{"formula": "WCo2", "sg": "Fd-3m", "case": "on the lattice of TaCo2", "xc": "hybrid DFT (HSE06)", "net spin moment [μB per atom]": 1.5}
{"formula": "Ca2MnO3", "sg": "P-3m1", "xc": "r2SCAN+rVV10", "net spin moment [μB per atom]": 0.8}